{"compound": "amorphous In-Ga-Zn-O (In:Ga:Zn = 1:4:1)", "system": "Ga atom (neighbours O at 1.87, 1.88, 1.97 and 2.00 Å; nearest metal Ga at 2.94 Å; 4.05 Å from the defect) with the most spin in its sphere at an O vacancy holding one H (charge 0; as H on metal; the missing O was bonded to 1 In, 2 Ga and 1 Zn; nearest metals Ga at 1.8 Å, Zn at 2.1 Å, In at 2.3 Å, Ga at 2.5 Å and Ga at 3.5 Å)", "method": "DFT-r2SCAN", "remark": "not checked against measurements; a learned potential made the glass; it may ionize in a larger cell; this method's Ga and In couplings were 30 to 70% too small in two measured radicals; the isotropic part lacks core polarization; this form is never the stable one in HSE06", "⁶⁹Ga Fermi-contact hyperfine constant [MHz]": 2434, "smallest-magnitude principal value of the ⁶⁹Ga hyperfine tensor [MHz]": 2380, "⁶⁹Ga hyperfine coupling Ayy (intermediate-magnitude principal value) [MHz]": 2382, "largest-magnitude principal component of the gallium-69 hyperfine interaction [MHz]": 2540}
{"compound": "amorphous In-Ga-Zn oxide (In:Ga:Zn = 1:3:2)", "system": "Ga atom (neighbours O at 1.85, 1.89 and 1.92 Å; nearest metal Ga at 2.85 Å; 1.82 Å from the defect) with the most spin in its sphere at an O vacancy holding one H (charge 0; as H on metal; the missing O was bonded to 2 Ga and 1 Zn; nearest metals Ga at 1.7 Å, Ga at 1.8 Å, Zn at 2.0 Å, Ga at 3.5 Å and Zn at 3.6 Å)", "method": "HSE06 on r2SCAN geometries", "remark": "not checked against measurements; a learned potential made the glass; this method's Ga and In couplings were 30 to 70% too small in two measured radicals; the isotropic part lacks core polarization; this form is never the stable one in HSE06", "⁶⁹Ga Fermi-contact hyperfine constant [MHz]": 2934, "smallest-magnitude principal value of the ⁶⁹Ga hyperfine tensor [MHz]": 2849, "⁶⁹Ga hyperfine coupling Ayy (intermediate-magnitude principal value) [MHz]": 2850, "largest-magnitude principal component of the gallium-69 hyperfine interaction [MHz]": 3101}
{"compound": "a-Ga-Zn-O (cation ratio Ga:Zn = 5:1)", "system": "Ga atom (neighbours O at 1.83, 1.89 and 1.90 Å; H at 1.57 Å; nearest metal Ga at 3.00 Å; 1.57 Å from the defect) at an O vacancy holding one H (charge 0; as H on metal; the missing O was bonded to 3 Ga; nearest metals Ga at 1.7 Å, Ga at 2.2 Å, Ga at 2.4 Å, Ga at 3.1 Å and Zn at 3.5 Å)", "method": "LAK on r2SCAN geometries", "remark": "not checked against measurements; a learned potential made the glass; the isotropic part lacks core polarization; this form is never the stable one in HSE06", "⁶⁹Ga Fermi-contact hyperfine constant [MHz]": -150, "smallest-magnitude principal value of the ⁶⁹Ga hyperfine tensor [MHz]": -131, "⁶⁹Ga hyperfine coupling Ayy (intermediate-magnitude principal value) [MHz]": -157, "largest-magnitude principal component of the gallium-69 hyperfine interaction [MHz]": -163}
{"compound": "a-Ga-Zn-O (cation ratio Ga:Zn = 2:1)", "system": "Ga atom (neighbours O at 1.84, 1.85 and 1.97 Å; nearest metal Zn at 2.80 Å; 2.26 Å from the defect) with the most spin in its sphere at an O vacancy (charge +1; the missing O was bonded to 2 Ga and 2 Zn; nearest metals Ga at 2.2 Å, Ga at 2.3 Å, Zn at 2.4 Å, Zn at 2.6 Å and Ga at 3.5 Å)", "method": "HSE06 on r2SCAN geometries", "remark": "not checked against measurements; a learned potential made the glass; this method's Ga and In couplings were 30 to 70% too small in two measured radicals; the isotropic part lacks core polarization; this form is never the stable one in HSE06", "⁶⁹Ga Fermi-contact hyperfine constant [MHz]": 2231, "smallest-magnitude principal value of the ⁶⁹Ga hyperfine tensor [MHz]": 2159, "⁶⁹Ga hyperfine coupling Ayy (intermediate-magnitude principal value) [MHz]": 2162, "largest-magnitude principal component of the gallium-69 hyperfine interaction [MHz]": 2373}
{"compound": "amorphous In-Ga-Zn-O (In:Ga:Zn = 1:2:1)", "system": "Ga atom (neighbours O at 1.80, 1.88, 1.88 and 1.89 Å; nearest metal Ga at 2.90 Å; 2.35 Å from the defect) at an O vacancy holding two H (charge +1; as H2; the missing O was bonded to 2 In, 1 Ga and 1 Zn; nearest metals Zn at 2.3 Å, In at 2.3 Å, In at 2.5 Å, Ga at 2.5 Å and In at 3.3 Å)", "method": "LAK on r2SCAN geometries", "remark": "not checked against measurements; a learned potential made the glass; the isotropic part lacks core polarization; this form is never the stable one in HSE06", "⁶⁹Ga Fermi-contact hyperfine constant [MHz]": 54.6, "smallest-magnitude principal value of the ⁶⁹Ga hyperfine tensor [MHz]": 48.8, "⁶⁹Ga hyperfine coupling Ayy (intermediate-magnitude principal value) [MHz]": 49.8, "largest-magnitude principal component of the gallium-69 hyperfine interaction [MHz]": 65.1}
{"compound": "a-Ga2O3", "system": "Ga atom (neighbours O at 1.90, 1.92, 1.93, 2.00, 2.00 and 2.21 Å; nearest metal Ga at 2.87 Å; 4.72 Å from the defect) at an O vacancy (charge +1; the missing O was bonded to 3 Ga; nearest metals Ga at 1.8 Å, Ga at 1.9 Å, Ga at 2.2 Å, Ga at 3.4 Å and Ga at 3.5 Å)", "method": "DFT-r2SCAN", "remark": "not checked against measurements; a learned potential made the glass; this method's Ga and In couplings were 30 to 70% too small in two measured radicals; the isotropic part lacks core polarization; this form is never the stable one in HSE06", "⁶⁹Ga Fermi-contact hyperfine constant [MHz]": 39.8, "smallest-magnitude principal value of the ⁶⁹Ga hyperfine tensor [MHz]": 38.2, "⁶⁹Ga hyperfine coupling Ayy (intermediate-magnitude principal value) [MHz]": 38.3, "largest-magnitude principal component of the gallium-69 hyperfine interaction [MHz]": 42.8}
{"compound": "a-Ga-Zn-O (cation ratio Ga:Zn = 1:1)", "system": "Ga atom (neighbours O at 1.86, 1.92 and 1.93 Å; nearest metal Zn at 2.87 Å; 1.84 Å from the defect) with the most spin in its sphere at an O vacancy holding one H (charge 0; as H on metal; the missing O was bonded to 2 Ga and 2 Zn; nearest metals Ga at 1.8 Å, Ga at 1.8 Å, Zn at 2.3 Å, Zn at 2.3 Å and Zn at 3.5 Å)", "method": "LAK on r2SCAN geometries", "remark": "not checked against measurements; a learned potential made the glass; the isotropic part lacks core polarization; this form is never the stable one in HSE06", "⁶⁹Ga Fermi-contact hyperfine constant [MHz]": 3082, "smallest-magnitude principal value of the ⁶⁹Ga hyperfine tensor [MHz]": 3012, "⁶⁹Ga hyperfine coupling Ayy (intermediate-magnitude principal value) [MHz]": 3014, "largest-magnitude principal component of the gallium-69 hyperfine interaction [MHz]": 3222}
{"compound": "a-In-Ga-O (cation ratio In:Ga = 1:5)", "system": "Ga atom (neighbours O at 1.86, 1.86, 1.89 and 1.89 Å; H at 2.07 Å; nearest metal In at 2.98 Å; 2.07 Å from the defect) at interstitial H (charge 0; as H on metal; nearest metals Ga at 2.1 Å, Ga at 2.1 Å, Ga at 2.6 Å, Ga at 3.0 Å and Ga at 3.1 Å)", "method": "LAK on r2SCAN geometries", "remark": "a learned potential made the glass; the isotropic part lacks core polarization; this form is never the stable one in HSE06", "⁶⁹Ga Fermi-contact hyperfine constant [MHz]": -134, "smallest-magnitude principal value of the ⁶⁹Ga hyperfine tensor [MHz]": -124, "⁶⁹Ga hyperfine coupling Ayy (intermediate-magnitude principal value) [MHz]": -138, "largest-magnitude principal component of the gallium-69 hyperfine interaction [MHz]": -141}
{"compound": "a-InGaZnO4", "system": "Ga atom (neighbours O at 1.85, 1.86 and 1.87 Å; nearest metal Zn at 2.87 Å; 3.91 Å from the defect) with the most spin in its sphere at an O vacancy (charge +1; the missing O was bonded to 2 Ga and 1 Zn; nearest metals Ga at 2.3 Å, Zn at 2.7 Å, Ga at 3.2 Å, Ga at 3.3 Å and Zn at 3.5 Å)", "method": "LAK on r2SCAN geometries", "remark": "not checked against measurements; a learned potential made the glass; the isotropic part lacks core polarization; this form is never the stable one in HSE06", "⁶⁹Ga Fermi-contact hyperfine constant [MHz]": 1339, "smallest-magnitude principal value of the ⁶⁹Ga hyperfine tensor [MHz]": 1272, "⁶⁹Ga hyperfine coupling Ayy (intermediate-magnitude principal value) [MHz]": 1273, "largest-magnitude principal component of the gallium-69 hyperfine interaction [MHz]": 1472}
{"compound": "a-In-Ga-O (cation ratio In:Ga = 1:1)", "system": "Ga atom (neighbours O at 1.82, 1.84, 1.86 and 1.89 Å; nearest metal Ga at 2.82 Å; 2.3 Å from the defect) at interstitial H (charge 0; as H on metal; nearest metals In at 1.9 Å, Ga at 2.3 Å, In at 2.5 Å, Ga at 2.9 Å and In at 3.1 Å)", "method": "DFT-r2SCAN", "remark": "a learned potential made the glass; the structure isn't a minimum in HSE06; this method's Ga and In couplings were 30 to 70% too small in two measured radicals; the isotropic part lacks core polarization; this form is never the stable one in HSE06", "⁶⁹Ga Fermi-contact hyperfine constant [MHz]": -57.6, "smallest-magnitude principal value of the ⁶⁹Ga hyperfine tensor [MHz]": -56.0, "⁶⁹Ga hyperfine coupling Ayy (intermediate-magnitude principal value) [MHz]": -57.1, "largest-magnitude principal component of the gallium-69 hyperfine interaction [MHz]": -59.7}
{"compound": "a-In-Ga-O (cation ratio In:Ga = 1:2)", "system": "Ga atom (neighbours O at 1.82, 1.94 and 1.98 Å; nearest metal Ga at 2.89 Å; 1.78 Å from the defect) with the most spin in its sphere at an O vacancy (charge +1; the missing O was bonded to 3 Ga; nearest metals Ga at 1.8 Å, Ga at 2.3 Å, Ga at 2.7 Å, Ga at 2.9 Å and Ga at 3.0 Å)", "method": "HSE06 on r2SCAN geometries", "remark": "not checked against measurements; a learned potential made the glass; it may ionize in a larger cell; this method's Ga and In couplings were 30 to 70% too small in two measured radicals; the isotropic part lacks core polarization; this form is never the stable one in HSE06", "⁶⁹Ga Fermi-contact hyperfine constant [MHz]": 3324, "smallest-magnitude principal value of the ⁶⁹Ga hyperfine tensor [MHz]": 3253, "⁶⁹Ga hyperfine coupling Ayy (intermediate-magnitude principal value) [MHz]": 3255, "largest-magnitude principal component of the gallium-69 hyperfine interaction [MHz]": 3465}
{"compound": "amorphous In-Ga-Zn-O (In:Ga:Zn = 3:2:1)", "system": "Ga atom (neighbours O at 1.84, 1.84 and 1.86 Å; nearest metal In at 2.87 Å; 1.82 Å from the defect) with the most spin in its sphere at an O vacancy (charge +1; the missing O was bonded to 3 In and 1 Ga; nearest metals Ga at 1.8 Å, In at 2.3 Å, In at 2.6 Å, In at 2.7 Å and In at 3.7 Å)", "method": "LAK on r2SCAN geometries", "remark": "not checked against measurements; a learned potential made the glass; the isotropic part lacks core polarization; this form is never the stable one in HSE06", "⁶⁹Ga Fermi-contact hyperfine constant [MHz]": 1891, "smallest-magnitude principal value of the ⁶⁹Ga hyperfine tensor [MHz]": 1826, "⁶⁹Ga hyperfine coupling Ayy (intermediate-magnitude principal value) [MHz]": 1827, "largest-magnitude principal component of the gallium-69 hyperfine interaction [MHz]": 2020}
{"compound": "amorphous In-Ga-Zn-O (In:Ga:Zn = 1:3:6)", "system": "Ga atom (neighbours O at 1.86, 1.93 and 1.94 Å; nearest metal Zn at 2.84 Å; 1.7 Å from the defect) with the most spin in its sphere at an O vacancy (charge +1; the missing O was bonded to 1 Ga and 3 Zn; nearest metals Ga at 1.7 Å, Zn at 2.1 Å, Zn at 2.4 Å, Zn at 2.7 Å and Zn at 3.3 Å)", "method": "HSE06 on r2SCAN geometries", "remark": "not checked against measurements; a learned potential made the glass; this method's Ga and In couplings were 30 to 70% too small in two measured radicals; the isotropic part lacks core polarization; this form is never the stable one in HSE06", "⁶⁹Ga Fermi-contact hyperfine constant [MHz]": 2899, "smallest-magnitude principal value of the ⁶⁹Ga hyperfine tensor [MHz]": 2837, "⁶⁹Ga hyperfine coupling Ayy (intermediate-magnitude principal value) [MHz]": 2841, "largest-magnitude principal component of the gallium-69 hyperfine interaction [MHz]": 3019}
{"compound": "a-In-Ga-O (cation ratio In:Ga = 3:1)", "system": "Ga atom (neighbours O at 1.83, 1.84 and 1.84 Å; nearest metal Ga at 2.92 Å; 1.72 Å from the defect) with the most spin in its sphere at an O vacancy (charge +1; the missing O was bonded to 1 In and 2 Ga; nearest metals Ga at 1.7 Å, Ga at 2.2 Å, In at 2.2 Å, In at 3.2 Å and Ga at 3.2 Å)", "method": "DFT-r2SCAN", "remark": "not checked against measurements; a learned potential made the glass; this method's Ga and In couplings were 30 to 70% too small in two measured radicals; the isotropic part lacks core polarization; this form is never the stable one in HSE06", "⁶⁹Ga Fermi-contact hyperfine constant [MHz]": 1605, "smallest-magnitude principal value of the ⁶⁹Ga hyperfine tensor [MHz]": 1535, "⁶⁹Ga hyperfine coupling Ayy (intermediate-magnitude principal value) [MHz]": 1536, "largest-magnitude principal component of the gallium-69 hyperfine interaction [MHz]": 1742}
{"compound": "amorphous In-Ga-Zn-O (In:Ga:Zn = 1:1:2)", "system": "Ga atom (neighbours O at 1.82, 1.86 and 1.86 Å; nearest metal Zn at 2.88 Å; 1.59 Å from the defect) with the most spin in its sphere at an O vacancy (charge +1; the missing O was bonded to 1 Ga and 3 Zn; nearest metals Ga at 1.6 Å, Zn at 2.0 Å, Zn at 2.1 Å, Zn at 2.3 Å and Zn at 3.3 Å)", "method": "LAK on r2SCAN geometries", "remark": "not checked against measurements; a learned potential made the glass; the isotropic part lacks core polarization; this form is never the stable one in HSE06", "⁶⁹Ga Fermi-contact hyperfine constant [MHz]": 1229, "smallest-magnitude principal value of the ⁶⁹Ga hyperfine tensor [MHz]": 1162, "⁶⁹Ga hyperfine coupling Ayy (intermediate-magnitude principal value) [MHz]": 1165, "largest-magnitude principal component of the gallium-69 hyperfine interaction [MHz]": 1361}
{"compound": "a-In-Ga-O (cation ratio In:Ga = 2:1)", "system": "Ga atom (neighbours O at 1.86, 1.86, 1.86 and 2.15 Å; nearest metal Ga at 2.88 Å; 1.82 Å from the defect) at an O vacancy (charge +1; the missing O was bonded to 2 In and 2 Ga; nearest metals Ga at 1.8 Å, Ga at 1.9 Å, In at 2.6 Å, In at 2.9 Å and Ga at 3.4 Å)", "method": "LAK on r2SCAN geometries", "remark": "not checked against measurements; a learned potential made the glass; the isotropic part lacks core polarization; this form is never the stable one in HSE06", "⁶⁹Ga Fermi-contact hyperfine constant [MHz]": 299, "smallest-magnitude principal value of the ⁶⁹Ga hyperfine tensor [MHz]": 269, "⁶⁹Ga hyperfine coupling Ayy (intermediate-magnitude principal value) [MHz]": 270, "largest-magnitude principal component of the gallium-69 hyperfine interaction [MHz]": 359}